DFT results

rutile MgF2 (P42/mnm), O on F's site; DD-RSH-CAM; d_min(O–F), q = +3 1.33 angstrom; displacement of O from the lattice site in charge state +3 1.73 angstrom